Crystal, Space group, Functional, E(VB) − E(VB−1) [eV]
Fr2LiAs, #63, r2SCAN+rVV10, 0.00
RbCuThTe3, Cmcm, r2SCAN+rVV10, 0.17
SrPtPoO6, #149, r²SCAN, 0.05
NH4AlBr4, #88, r2SCAN+rVV10, 0.00
BaBe2(AsO4)2, #164, r²SCAN, 0.08
Cs2KRhH6, #225, r²SCAN, 0.00
defect chalcopyrite HgAl2Te4, -, r2SCAN+rVV10, 0.00
lithium monophosphide (LiP), #19, r²SCAN, 0.67
Rb3BaMg2F9, #164, r²SCAN, 0.00
K2HgCl4·H2O, #55, r²SCAN, 0.00
NaGeBr3, #161, r2SCAN+rVV10, 1.64
CsScP2Se7, #5, r2SCAN+rVV10, 0.04
RaLu2F8, #12, r²SCAN, 0.09
BaPb3Cl8, #139, r2SCAN+rVV10, 0.01
CsTlZnBr4, #11, r2SCAN+rVV10, 0.22
C16H15NO2S, #2, r2SCAN+rVV10, 0.17
C12H14N2O4SZn, #2, r2SCAN+rVV10, 0.70
Rb2SmHoSe4, #10, r2SCAN+rVV10, 0.00
C5H6N4, #2, r2SCAN+rVV10, 0.00
Y3AlO6, #148, r²SCAN, 0.02
cadmium monoxide (CdO), #194, r²SCAN, 0.00
FrAuS, #63, r2SCAN+rVV10, 1.27
Ba2PdCl6, P21/c, r2SCAN+rVV10, 0.00
Cs3TlCe2Te6, #12, r2SCAN+rVV10, 0.36
RaAg2SiS4, #23, r²SCAN, 1.29
BaZr2F10, #15, r²SCAN, 0.00
Os3Al2Si3, #2, r²SCAN, 0.56
UTiO5, #15, r²SCAN, 0.10
NaLiTeF6, P42nm, r²SCAN, 0.00
Ba2Te3O8, #15, r2SCAN+rVV10, 0.00
magnesium selenide (MgSe), #87, r2SCAN+rVV10, 0.01
Tl4UO5, #87, r²SCAN, 0.51